r2SCAN gives GaN with an a-HfO2 overlayer (remark: a learned potential made the glass) an insulator mass density ρ of 8.91 g/cm3 and an optical permittivity of the dielectric of 4.13. r2SCAN+rVV10 predicts that Im-3m K(100) on Fm-3m MgO(100) has a shortest interatomic distance across the interface of 3.11 Å and an interface dipole potential of 0.381 eV. r2SCAN with HSE06 band edges gives a film of Mo on GaSb(100) (remark: this method failed a lab check: a barrier's change between two contacts on one III–V crystal; this method failed a lab check: a barrier's change between two nitrides or other such compounds on Si or Ge) an electron barrier height of 0.450 eV and a hole barrier height of 0.0870 eV. r2SCAN+rVV10 with HSE06 band edges predicts that ZnTe(110) on As2Se3(010) has a valence-band offset (ZnTe minus As2Se3) of 0.666 eV and a conduction-band offset (ZnTe minus As2Se3) of 0.735 eV. r2SCAN+rVV10 with HSE06 band edges gives MoO3(100) on ZnSiAs2(110) a valence-band offset (MoO3 minus ZnSiAs2) of -3.07 eV and a conduction-band offset (MoO3 minus ZnSiAs2) of -1.56 eV. r2SCAN+rVV10 predicts that TbZn(110) deposited on LaCd(110), lattice match 2 has an interface separation energy of 1.89 J/m^2, a shortest interatomic distance across the interface of 3.00 Å and a Φ(TbZn) − Φ(LaCd) of 0.366 eV. HSE06 + spin-orbit coupling predicts that the AlAs–ZnS1−xSex (x = 0.9375) heterointerface, coherently strained to (110)-oriented GaAs (remark: this method failed a lab check: barrier for electrons) has a conduction-band offset (ZnS0.0625Se0.9375 minus AlAs) of -0.181 eV. r2SCAN gives Co4Rh4Si (I4/mmm, tetragonal) a magnetization M of 1.13 Bohr magnetons per atom. r2SCAN+rVV10 with HSE06 band edges gives BaSiF6(10-10) on Sc2O3(100) a valence-band offset (BaSiF6 minus Sc2O3) of -3.52 eV and a conduction-band offset (BaSiF6 minus Sc2O3) of 1.11 eV. r2SCAN+rVV10 with HSE06 band edges gives SrTiO3(110) on AlGaAs2(100) [zincblende (110)] a valence-band offset (SrTiO3 minus AlGaAs2) of -3.21 eV and a conduction-band offset (SrTiO3 minus AlGaAs2) of -1.62 eV. r2SCAN+rVV10 with HSE06 band edges predicts that ilmenite-type CaSnO3(10-14) on GaAs(110) has a valence-band offset (CaSnO3 minus GaAs) of -3.29 eV and a conduction-band offset (CaSnO3 minus GaAs) of 0.210 eV. HSE06 + spin-orbit coupling predicts that the Al0.3125Ga0.6875As0.8125Sb0.1875–AlAs heterointerface, coherently strained to (001)-oriented In0.1875Al0.8125As has a conduction-band offset (AlAs minus Al0.3125Ga0.6875As0.8125Sb0.1875) of -0.110 eV, a valence-band offset (Al0.3125Ga0.6875As0.8125Sb0.1875 minus AlAs) of 0.601 eV, a calculated E_g(Al0.3125Ga0.6875As0.8125Sb0.1875) of 1.38 eV and a calculated E_g(AlAs) of 1.87 eV.